Simulation summary

MgSb2Se2S2 (P63mc) was studied in r²SCAN, of the electrons alone, at long wavelengths, where its n_max − n_min equals 0.641 and its index of refraction (n) equals 3.403.
Within r²SCANh, chalcopyrite ZnSiSb2 (remark: without LO-TO splitting) is found to have an ω_max(Γ) of 349 1/cm.